| Crystal | Space group | System | Functional | Remark | Result |
|---|---|---|---|---|---|
| TlCuMnSe2 | I-4m2 | Al_Mn, 1 in 5 | GAM | not the ground state | total spin magnetic moment of the cell 19 μB; largest atomic spin magnetic moment 4.202 μB |
| MgLaCuP2(11-20) | P3m1 | 6.2 Å film | GW (G₀W₀@r²SCAN) | - | calculated E_gap 1.30 eV |
| Zn3S2Se(110) | Cmc2_1 | 7.6 Å film | vdW-DF2 | - | E_vac − E_VBM 6.37 eV |
| Ag3Cu2(110) | I4/mmm | 4.0 Å film | r²SCAN | - | electron work function 4.48 eV |
| BaScP | P4/nmm | neutral V_Sc, 24-atom cell | LDA | - | electronic DOS in a window of about ±0.4 eV centered on the Fermi energy 1.066 states/eV per atom |
| Ba3Nb4O12 | Im-3m | Sr_Ba, 1 in 6 | HSE06 | doubtful | electronic DOS in a window of about ±0.4 eV centered on the Fermi energy 0.149 states/eV per atom |
| ZrTiO4 | P-421m | (100) surface, 7.1 Å film | HSE06 | doubtful: it includes the strain energy of another functional's geometry | E_surf 1.01 J/m^2 |
| Ba2AuP | - | (110) film, about 8 Å thick (on the ordered crystal's own axes), with Sb for the outermost P | HSE06 | - | calculated minimum vertical band gap 0.459 eV |
| AgIn2PTe2 | I-4m2 | - | r²SCAN | - | lattice constant a 4.385 angstrom; unit-cell parameter c 19.36 angstrom; ρ_calc 5.566 g/cc; mean nearest-neighbor separation 2.685 angstrom; avg. distance from P to its 4 NNs 2.601 angstrom |
| Mg2AgGaSe4(100) | I-42m | 11.9 Å film | HSE06 | - | electron affinity 4.59 eV |
| LaYAl2(110) | P4/mmm | 10.3 Å film | HSE06 | doubtful: it includes the strain energy of another functional's geometry | E_surf 1.03 J/m^2 |
| ZrPtS3Se | P3m1 | - | HSE12s | - | calculated largest eigenvalue gap in the neighborhood of the Fermi level 0.975 eV; calculated HOMO-LUMO gap 0.975 eV |